crystal  symmetry  theory  shear modulus G [GPa]  modulus of elasticity in tension [GPa]
Ta2Ni5Pd  P4/mmm  DFT-PBEsol  103  271
PtRe2W6C7  P-6m2, No. 187  DFT-r2SCAN  251  620